Simulation summary

Cd₂SnPbPAs₃ [P1] by BEEF-vdW → ΔEf -0.03 eV atom⁻¹
Sc₆Te₅ [C2/m] by r²SCAN+SOC → ΔEf -1.08 eV atom⁻¹
AlGa₅Si₆P₆ [Cm] by LDA (remark: doubtful: it includes the strain energy of another functional's geometry) → ΔEf -0.28 eV atom⁻¹
Mg₅NiZn₄ [P4/mmm] by LDA (remark: doubtful: it includes the strain energy of another functional's geometry) → ΔEf -0.09 eV atom⁻¹
RuRh₄Al₅ [P4/mmm] by r²SCAN+SOC (remark: doubtful: it includes the strain energy of another functional's geometry) → ΔEf -1.10 eV atom⁻¹
GaS (gallium monosulfide) [C2/m] by PBEsol+D3(BJ) (remark: doubtful: it includes the strain energy of another functional's geometry) → ΔEf -0.70 eV atom⁻¹ [observed: GaS (P63/mmc): formation enthalpy -46.4 kcal/mol (298 K, combustion calorimetry)]
Mg₂CdN₂ [I4/mmm] by PET-OMAD-S (machine-learned potential) → ΔEf -0.39 eV atom⁻¹
SnPt3S8 [P2/m], sheet, 1 layer by LDA (remark: doubtful: it includes the strain energy of another functional's geometry) → ΔEf -0.48 eV atom⁻¹
Hf₅Zr₇Fe₂Ni₂ [C2] by SOGGA (remark: doubtful: it includes the strain energy of another functional's geometry) → ΔEf -0.14 eV atom⁻¹
ZrPdSn [Pnma] by PBEsol → ΔEf -0.74 eV atom⁻¹
Ta₂RuNiSi₂ [R3m] by MACE-MPA-0 (machine-learned potential) → ΔEf -0.32 eV atom⁻¹
K₂TlVSe₄ [I4̄2m] by PBEsol → ΔEf -0.83 eV atom⁻¹
Pt₅Cu₃ [R3̄m] by r²SCAN+SOC → ΔEf -0.15 eV atom⁻¹
Zr₆CN₅ [C2/m] by PBEsol → ΔEf -1.82 eV atom⁻¹
Lu₃NiGa₂In₃ [P6̄2m] by HSE06 (remark: doubtful: it includes the strain energy of another functional's geometry) → ΔEf -0.63 eV atom⁻¹
La2Pd2In [P4/mbm] by PBEsol → ΔEf -0.82 eV atom⁻¹
TiNb₂Mo₅ [I4/mmm] by PET-MAD-S 1.6 (machine-learned potential) → ΔEf -0.09 eV atom⁻¹
Sc₃Pd₂Zn [P4/mmm] by PBEsol → ΔEf -0.73 eV atom⁻¹
RuZn4Cd2 [I4/mmm] by PET-OMat-S (machine-learned potential) → ΔEf -0.01 eV atom⁻¹
HfTiPd₄O₁₂ [C2/m] by r2SCAN → ΔEf -1.48 eV atom⁻¹
Mg₂Ir₂LiZn₃ [C222] by LDA (remark: doubtful: it includes the strain energy of another functional's geometry) → ΔEf -0.26 eV atom⁻¹
HfTaSe₂Te₂ [P2/m] by LDA (remark: doubtful: it includes the strain energy of another functional's geometry) → ΔEf -0.80 eV atom⁻¹
MnWB₄ [P2₁/m] by r²SCAN-L (remark: doubtful: it includes the strain energy of another functional's geometry) → ΔEf -0.24 eV atom⁻¹
Ba₄Cd₄P₄Br₃Cl [R3m] by LDA (remark: doubtful: it includes the strain energy of another functional's geometry) → ΔEf -1.22 eV atom⁻¹
WMoSSe₃ [P2₁/m], 2D sheet, 1-layer by rev-vdW-DF2 → ΔEf -0.64 eV atom⁻¹
WTiSi₂ [Pmn2₁] by r2SCAN → ΔEf -0.38 eV atom⁻¹
Mg₄SbAsN [Cmcm] by r²SCAN+D4 (remark: doubtful: it includes the strain energy of another functional's geometry) → ΔEf -0.67 eV atom⁻¹
triclinic bismuth orthoniobate by HSE06 → ΔEf -2.13 eV atom⁻¹
TiPd₂Au₄ [C2/m] by BLYP (remark: doubtful: it includes the strain energy of another functional's geometry) → ΔEf -0.22 eV atom⁻¹
Hf2MoSi2 [P4/mbm] by MACE-MPA-0 (machine-learned potential) → ΔEf -0.76 eV atom⁻¹
spinel Sc₂ZnO₄ by r²SCAN+D3(BJ) → ΔEf -3.23 eV atom⁻¹
Nb4AuSiC2 [P-6m2] by HSE06 (remark: doubtful: it includes the strain energy of another functional's geometry) → ΔEf -0.59 eV atom⁻¹